DFT results

Within LAK, CuGaSiO4 in Imma (using the CuInSiO4 cell parameters) (remark: doubtful: the gap is so narrow that the bands may be crossed or inverted) is found to have a theoretical direct band gap of 0.121 eV.

Within revM11, GeO2 in Pa-3 is found to have a theoretical direct band gap of 8.830 eV. Experiment gives GeO2 (rutile, P42/mnm) a band gap of 4.6 eV.